Computed values

Task: estimate the PBEsol result for a Cu substitutional on Ru in B2 ruthenium monoaluminide (remark: not checked against measurements).
Answer: principal value of the isotropic elastic dipole tensor, P (positive = expansive) -1.0 eV

Task: estimate the RPBE on rescaled r2SCAN geometries result for an unsupported (110) film with a thickness of 0.68 nm, made of moly disilicide (space group I4/mmm) (3 atomic layers, with 5.6 O atoms/nm² adsorbed in an ordered layer on the top face, 300 K, current along [1-1-1]) (remark: not checked against measurements).
Answer: conductance per unit width in the ballistic limit 3.43 G₀/nm, Sharvin conductance per unit area 0.388 ×10¹⁵ S/m², ballistic conductance per unit area relative to bulk 2.67, CRTA conductivity divided by the bulk value at identical τ 1.64 and ballistic conductance normalised by that of the bare film for the same transport direction 0.640

Q: What does PBEsol molecular dynamics give for one impact of a neutral 15 eV Ar atom on structurally reorganized variant of NH2- and NH-bearing amorphous Si3N4 (incident along the normal, aimed at a point 0.1 Å from the middle of the widest gap between the top atoms, on a line that passes 1.87 Å from H 2.1 Å below the top and 0.54 Å from N 3.1 Å below the top, slab at 0 K) (remark: not checked against measurements; one trajectory, not a mean; a learned potential made the glass)?
A: The max. Ar depth relative to the highest host atom (positive below, negative above) is 2.84 Å and the greatest recoil energy of any of the slab's atoms is 4.87 eV.

Task: estimate the optB88-vdW//r2SCAN+rVV10 result for the reaction [C4H9S]* + TiCl4 → Cl* + [C4H9S]TiCl3* at a full inhibitor layer of butanethiol (bound by BuSH → C4H9S* + ½ H2; 5.6 per nm²) on bare TiN(100) (1.78 nm² cell) (remark: not checked against measurements; in the adsorbed product the ligand only bridges to the surface; other bonds change too; the reference layer relaxed to a lower form).
Answer: reaction energy from the separated reactants to the adsorbed products 1.31 eV